{"formula": "grain-boundary P in bcc W, S3 (112)[1-10] symmetric tilt boundary", "case": "solute swapped for a W atom 1.4 Å from the plane of the boundary, one per 0.74 nm² of boundary area", "xc": "DFT (r2SCAN)", "remark": "this method missed its lab check", "segregation energy from a substitutional site in bulk W (negative if bound) [eV]": -0.73}